Within HSE06, a defect pair of a C interstitial and a substitutional As dopant in Si (charge 0, spin 1/2, about Cs symmetry, nucleus: Si with 1 C at 1.86 Å and 3 Si at 2.32 to 2.43 Å, 1.86 Å from the atom with the most spin) (remark: sensitive to the k-mesh; the isotropic part lacks core polarization) is found to have a weakest principal silicon-29 hyperfine coupling of 33.5 MHz, a median-magnitude eigenvalue of A(²⁹Si) of 35.0 MHz and a ²⁹Si A-tensor eigenvalue of greatest magnitude of 35.4 MHz.